{"compound": "Ti(NMe2)4 adsorbed on hydroxylated rutile SnO2(110), with 4.7 terminal OH and 4.7 bridging OH per nm²", "system": "coverage 0.78 per nm², intact", "method": "r²SCAN+rVV10", "remark": "the gap nearly closes, so it's sensitive to the cell and method; at best metastable, as a reacted form is lower in r2SCAN+rVV10", "deformation energy of the surface [eV]": 0.14, "deformation energy of the adsorbate [eV]": 0.16, "interaction energy of the deformed adsorbate and surface [eV]": -1.18, "nonlocal dispersion term of the adsorption energy [eV]": -0.66}
{"compound": "cubic HfN", "space_group": "Fm-3m, #225", "system": "in shear on (111) along [11-2], other stresses relaxed", "method": "r²SCAN", "volume change (at 21% shear strain) [%]": 3.6, "volume change (at 24.5% shear strain) [%]": 5.0}
{"compound": "α-Al2O3", "space_group": "R-3c, #167", "system": "C_Al defect, net spin 1 μB at charge +2 and 0 μB at charge +1", "method": "r²SCAN", "remark": "from an extrapolated curve; such values missed their lab check", "relaxation energy (charge +2, from the geometry of charge +1) [eV]": 0.78, "Huang Rhys factor (charge +2, from the geometry of charge +1)": 12}
{"compound": "isolated Mn adatom at the B-type step (triangular microfacet) on Mg(0001)", "method": "transition-state theory on r²SCAN+rVV10", "remark": "this method missed its lab check on barriers; only a scale, as the barrier is under 3 kT", "rate per path of hopping on the terrace (25 °C) [s⁻¹]": 4.9e+11, "rate per path of hopping on the terrace (100 °C) [s⁻¹]": 5.7e+11, "rate per path of hopping on the terrace (250 °C) [s⁻¹]": 6.8e+11, "rate per path of hopping on the terrace (400 °C) [s⁻¹]": 7.4e+11}
{"compound": "hexagonal HfB2", "space_group": "P6/mmm, #191", "system": "Na impurity, rich limits set by the pure elements or spontaneous vacancies, ignoring other compounds", "method": "PBEsol on r²SCAN geometries", "remark": "not checked against measurements; may not be converged with the cell's size; this route is in doubt", "equilibrium activation energy of diffusion as an interstitial, from its most stable site (Hf-rich) [eV]": 8.99, "equilibrium activation energy of diffusion as an interstitial, from its most stable site (B-rich) [eV]": 12.23}
{"compound": "amorphous Si3N4 with 4.3 F and 4.3 NH per nm²", "system": "band of the bend of NH bonded to two Si (mixed with the antisymmetric Si-N stretch of NH bonded to two Si; the higher in wavenumber of 2 such; 4 modes per cell), 1.2 nm² cell", "method": "r²SCAN+rVV10", "remark": "one small patch, and a learned potential made the glass", "share of the named motion in the band [%]": 78}
{"compound": "uncovered (10-10) surface of hexagonal wurtzite-type ZnO", "system": "ordered monolayer of the phosphonic acid C11H23O3P (R-PO(OH)2 → RPO3H* + H*, R = undec-10-enyl, H* on a surface anion), 2.98 molecules per nm², 1 per cell", "method": "rev-vdW-DF2", "remark": "this kind of calculation missed its lab check; such changes were mostly too negative", "change in work function on coating (the step in the vacuum level, with no band bending) [eV]": -0.45}
{"compound": "AlN", "system": "nearest-neighbor S_N–Zr_Al pair, charge -1, spin 1/2, about C1 symmetry, nucleus: Al with 4 N at 1.83 to 1.91 Å, 3.12 Å from the atom with the most spin", "method": "r²SCAN on HSE06 geometries", "remark": "the ground state is unsure", "quadrupole coupling eQVzz/h of ²⁷Al [MHz]": -5.11, "net spin on the atom (in its Voronoi cell) [electrons]": 0.002}
{"compound": "TS for Hf-O bond rupture in Hf(OH)F2-OHf(OH)3 (cluster model of HfO2) by aqueous OH⁻", "system": "3 further explicit waters, etchant at 1 mol/L, hydrolysis; at this point: Hf-O breaks", "method": "B3LYP-D4/C-PCM", "Hf-O distance (bond to the leaving group) [Å]": 3.322, "magnitude of the imaginary frequency [cm-1]": 70}
{"compound": "amorphous In-Ga-Zn oxide (In:Ga:Zn = 4:1:1)", "system": "In atom (bonded to 6 O; 3.11 Å from the defect) at interstitial H (charge -1; as H on metal; nearest metals In at 1.8 Å, In at 2.1 Å, Zn at 3.0 Å, In at 3.1 Å and In at 3.4 Å)", "method": "r²SCAN", "remark": "such values missed their lab check, which had only other elements; a learned potential made the glass; usually not the lowest form at this charge", "quadrupole coupling C_Q of ¹¹⁵In [MHz]": 196, "field-gradient asymmetry η": 0.85}
{"compound": "surface step Al(CH3CH(CH2)CH3)* + H* → Al* + CH3CH(CH3)CH3* on the Al-terminated NiAl(100) surface", "method": "r²SCAN+rVV10//rev-vdW-DF2", "remark": "the same calculation in rev-vdW-DF2 missed its lab check", "activation barrier from the separately adsorbed reactants [eV]": 1.85}
{"compound": "gaseous ICl3", "system": "name: iodine trichloride", "method": "binary-encounter-Bethe (BEB) theory on G0W0 levels//ωB97X-D3(BJ)", "remark": "not checked against measurements", "electron energy at the peak of the ionization cross section [eV]": 64}
{"compound": "baddeleyite (ZrO2)", "system": "nearest-neighbor Nb_Zr–F_i pair, charge -1, spin 1/2, about C1 symmetry, nucleus: O with 3 Zr at 2.16 to 2.24 Å and 1 Nb at 2.24 Å, 2.24 Å from the atom with the most spin", "method": "r²SCAN on HSE06 geometries", "remark": "in a test radical the isotropic part was over 25% off the all-electron value", "isotropic ¹⁷O hyperfine coupling a [MHz]": -5.57, "axial ¹⁷O hyperfine coupling b (A∥ = a + 2b) [MHz]": -3.17}
{"compound": "6-atom Cu cluster on Cl-covered Si(100)-(2×1), each dimer atom bearing one Cl", "system": "lowest form found, unreacted with the surface", "method": "r²SCAN+rVV10", "remark": "this method missed its lab check; an atom lies within the surface; includes the cost of raising sunken adatoms to the surface; a larger cell may hold a lower, longer shape; rests on an intact structure that is metastable against reacting with the surface", "binding energy per atom against isolated adatoms (positive if bound) [eV]": 0.55, "energy to detach one atom as an isolated adatom [eV]": 0.59}
{"compound": "missing nitrogen atom with 2 added hydrogen atoms near the Si(001)/Si3N4 interface", "system": "3.7 Å into the amorphous Si3N4 from interface 1", "method": "r²SCAN", "remark": "one site in one model; the passivant doesn't stay bonded at the defect; this method missed its lab check", "N-H bond length (charge state +1) [Å]": 1.028, "harmonic N-H stretch wavenumber (charge state +1) [cm-1]": 3336, "anharmonic N-H stretch wavenumber (charge state +1) [cm-1]": 3175, "harmonic N-D stretch wavenumber (charge state +1) [cm-1]": 2438, "anharmonic N-D stretch wavenumber (charge state +1) [cm-1]": 2352}
{"compound": "NH2NH adsorbate on Rh(111) with an existing adlayer of 1.9 C5H4Me per nm²", "system": "1.57 nm² cell", "method": "optB88-vdW//rev-vdW-DF2", "remark": "the same calculation in rev-vdW-DF2 missed its lab check on clean surfaces; the clean surface's cell may differ in width", "change in adsorption energy from the clean surface (positive if weaker) [eV]": 0.35}
{"compound": "the gas-phase dissociative electron attachment e⁻ + TaF5(OH2) → TaF4(OH2) + F⁻", "method": "CCSD(T)//ωB97X-D3(BJ)", "remark": "not checked against measurements", "thermochemical threshold energy at 0 K [eV]": 2.95}
{"compound": "α-AlF3(01-12), 5c site", "system": "reaction Al(acnac)3* → Al vacancy + Al(acnac)3(g) (acnac = 4-iminopent-2-en-2-olate) at a top Al atom (originally bonded to 5 F), 1.92 nm² cell", "method": "ωB97M-V//r²SCAN+rVV10", "remark": "not checked against measurements; a state may be metastable", "desorption energy of the etch product [eV]": 4.57}
{"compound": "bixbyite In2O3", "space_group": "Ia-3", "system": "Sn on In's site next to Zn on In's site, charge 0, on the In site with 6 O at 2.13 to 2.23 Å and the In site with 6 O at 2.18 Å, atom: O with 1 Sn at 2.05 Å, 2 In at 2.13 to 2.21 Å and 1 Zn at 2.41 Å, 2.1 Å from the defect", "method": "r²SCAN", "Bader charge of O (ground state) [e]": -1.29, "change in the Bader charge of O (from the perfect crystal) [e]": 0.00}
{"compound": "a-InZnO (In:Zn = 1:5)", "system": "O atom (neighbours Zn at 1.84 Å (which has 4 O), Zn at 1.96 Å (4 O), Zn at 2.00 Å (5 O), In at 2.54 Å (5 O)), defect-free, quenched sample 2, 1 eV broadening, energy scale calibrated to ZnO's measured peak", "method": "r²SCAN with half a core hole", "remark": "such values missed their lab check; a learned potential made the glass", "onset of the O K-edge absorption (where the cross-section reaches 0.25 Mb) [eV]": 531.37, "centroid of the O K-edge absorption (over 528 to 548 eV) [eV]": 538.77, "peak energy of the O K-edge absorption (1st of 4 peaks) [eV]": 533.7, "peak energy of the O K-edge absorption (2nd of 4 peaks) [eV]": 537.2, "peak energy of the O K-edge absorption (3rd of 4 peaks) [eV]": 541.7, "peak energy of the O K-edge absorption (4th of 4 peaks) [eV]": 546.3}
{"compound": "amorphous HfO2 on amorphous InGa3Zn2O8", "system": "In atom (bonded to 6 O at 2.03 to 2.39 Å; 0.9 Å from the defect's centre; 2.3 Å into the amorphous InGa3Zn2O8 from the interface) at a Ga vacancy with added H (charge +1; spin moment 1 μB; 1.4 Å into the amorphous InGa3Zn2O8 from the interface) in a stack", "method": "HSE", "remark": "one small model of the interface; includes a wider rearrangement of the stack; atoms move off their sites; the passivant doesn't stay bonded at the defect", "intrinsic-atomic-orbital (IAO) charge of In (ground state) [e]": 1.22}
{"compound": "oxygen interstitial close to the amorphous Al2O3/amorphous InGaZn4O7 interface", "system": "0.1 Å into the amorphous Al2O3 from interface 1, bonded to 2 O at charge +2, bonded to 2 Al + 3 Zn at charge -2", "method": "r²SCAN", "remark": "one site in one model; not converged with the cell's size; its depth differs with its charge; the same calculation in HSE06 missed its lab check", "effective correlation energy U (charge +1) [eV]": 0.24}
{"compound": "P substituting for Al at the coincidence interface of Al3Sc(111) with Ti-terminated TiN(111)", "system": "one solute atom per 0.87 nm², matched at 1:4 surface cells, rotated by 0°, TiN strained by -3.4% and -3.4%", "method": "r²SCAN", "remark": "not checked against measurements; an idealized interface, with no sites tried inside the TiN", "segregation energy from a substitutional site in bulk Al3Sc (negative if bound) (most stable site) [eV]": -0.67}
{"compound": "alpha-quartz SiO2", "space_group": "P3221, #154", "system": "nearest-neighbor C_O–Li_i pair, net spin 1 μB at charge 0 and 0 μB at charge -1", "method": "HSE", "transition level above valence band (0/-1) [eV]": 4.33, "transition level below conduction band (0/-1) [eV]": 3.49}